First-principles data

r2SCAN+rVV10 predicts that the reaction H(g) + Cl* → HCl(g) (abstraction by a radical) at a surface Si atom on 3C-SiC(001) (2×1), H-covered apart from the site (next to an H-covered Si atom, in-plane cell area 1.52 nm²) has a d(H–Cl) at the TS (bond formed) of 1.58 Å, a R(Si-Cl) in the transition-state geometry, bond broken of 2.31 Å and a lower bound on the imaginary vibrational wavenumber of the transition state of 505 cm^-1.